Within DFT-r2SCAN, Li3Ag7Sn2 (Fmmm) is found to have a density of 7.98 g/cc, a decomposition energy (negative if stable) of 23 meV atom⁻¹, an energy of cohesion of 2.78 eV per atom and a density of states at the Fermi level of 0.23 per eV per atom.